Q: What does r²SCAN+SOC give for Cu2ZnSnS4 (I-42m, No. 121)?
A: The energy per atom referenced to the I-4 structure is 2.73 meV per atom.

Task: estimate the r²SCAN+D3(BJ) result for AlPS4 (I222, No. 23).
Answer: energy per atom referenced to the I-4 structure 5.51 meV per atom